{"compound": "the gas-phase ion-pair formation e⁻ + SnHF → SnF⁺ + H⁻ + e⁻", "method": "ωB97M-V//ωB97X-D3(BJ)", "remark": "not checked against measurements", "0 K thermochemical threshold energy [eV]": 9.01}
{"compound": "isolated Ir adatom at an Ag-alloyed B-type step edge on Ir(111) (Ag in alternate edge sites)", "method": "transition-state theory on PBEsol with r²SCAN+rVV10's prefactor", "remark": "the same calculation in r2SCAN+rVV10 missed its lab check on barriers; the adatom is metastable, as it's lower once it enters or rearranges the surface; the added element's arrangement is assumed; the prefactor is assumed, and may be tenfold off", "rate constant k(25 °C) per path for descent of the step by the exchange mechanism [s⁻¹]": 600, "rate constant k(100 °C) per path for descent of the step by the exchange mechanism [s⁻¹]": 51000, "rate constant k(250 °C) per path for descent of the step by the exchange mechanism [s⁻¹]": 8.2e+06, "rate constant k(400 °C) per path for descent of the step by the exchange mechanism [s⁻¹]": 1.4e+08}
{"compound": "fluorinated monoclinic ZrO2(-111), with 18.0 F per nm²", "system": "etch step *ZrF5 + *O + HF(g) + HF(g) → *ZrF5-F + *O-H + HF(g) (HF splitting its H-F bond over ZrF5 and O, with a second HF as the proton's relay), 1.33 nm² supercell", "method": "RPBE//r²SCAN+rVV10", "remark": "not checked against measurements; a higher saddle may lie on the way; other bonds change too; the barrier may be largely the molecule's release from another site; the saddle covers only a later part of the step; the surface is metastable, as it has a lower form", "ΔE‡ relative to the adsorbed reactants [eV]": 1.23, "ΔE_TS vs. isolated reactants [eV]": 1.25}
{"compound": "Si at the Σ5 (310)[001] symmetric tilt grain boundary in bcc Mo", "system": "substitutional (Mo replaced), solute loading 1.27 atoms per nm²", "method": "LAK + Landauer transport", "remark": "the same calculation in r2SCAN missed its lab check on pure metals' clean boundaries", "solute contribution to the specific grain boundary resistance [fΩ m²]": 0.11, "area-specific resistance [fΩ m²]": 0.813, "⟨R⟩, average electron reflection probability [%]": 49.0, "specific Landauer conductance (per unit area) [×10¹⁵ S/m²]": 0.6029}